compound	symmetry	method	remark	formation energy from the elements [eV atom⁻¹]
hafnium zirconium titanium nitride (Hf₂ZrTiN₄)	No. 156	WC	doubtful: it includes the strain energy of another functional's geometry	-1.85